Crystal; Symmetry; Case; Theory; Result
Al17AsAu18S36; #164; -; B3LYP; computed energy gap 2.75 eV
Ge(SeO3)(TeO3); P213; (201) surface; r2SCAN+rVV10; γ_surf 1.05 J/m2